DFT results

1. amorphous InGaZnO4 quenched at 270 K/ps, O atom (bonded to 2 In, 1 Ga and 1 Zn; 3.44 Å from the defect) at interstitial H (charge -1; as a hydroxyl; nearest metals Zn at 2.3 Å, In at 2.5 Å, In at 2.6 Å, In at 2.7 Å and In at 2.9 Å): r2SCAN meta-GGA (remark: such values missed their lab check; a learned potential made the glass; metals trap two of the electrons, and in HSE06 such forms are almost never as stable as charge +1) ¹⁷O quadrupole coupling C_Q (eQV_zz/h) 5.02 MHz, quadrupole asymmetry parameter η 0.24